First-principles data

- BaAl2O4 in P6322, As substituting for O (5-fold site), 12.5% As: HSE06 theoretical widest gap near the Fermi level 2.213 eV, theoretical gap between filled and empty levels 1.306 eV, net spin moment of the cell 1 μB, largest spin moment on one atom 0.460 μB [measured: undoped BaAl2O4 (P63): band gap = 5.8 eV (approximate)]
- F6 Ga1 Na3 in R-3, no. 148, neutral Na-site vacancy (site 1 of 2), periodic cell with 30 atoms: DD-RSH-CAM theoretical gap between filled and empty levels 0.000 eV, net spin moment of the cell 1 μB, largest spin moment on one atom 0.176 μB
- Ag1 Cd2 S4 Tl1 in I-42m, no. 121, Cl substituting for S, substitution level 1/16: r2SCAN substitution energy -0.3 eV
- Al10 Ga13 N25 Pb2 in P1, no. 1, small pair separation: HSE06 theoretical widest gap near the Fermi level 2.072 eV, theoretical gap between filled and empty levels 1.265 eV, interaction energy of the pair (negative for attraction) -0.363 eV
- α-PbCl2-type MnF2, (001)-oriented surface, 3.4-Å-thick slab: r2SCAN (remark: not the ground state) surface energy 0.2 J/m²
- Mg5 Rh6 Sn1 in Cmmm, no. 65, (010)-oriented surface, 19.7-Å-thick slab: HISS (remark: doubtful) density of states within about 0.2 eV of the Fermi level 0.348 states/eV per atom
- SrAuBi in P-6m2, (11-20) surface, 11.9 Å film: HSE06 density of states within about 0.2 eV of the Fermi level 0.199 states/eV per atom
- InBiS, Se substituting for S in a sheet, 1 in 12: PBEsol+D3(BJ) electron affinity 3.5 eV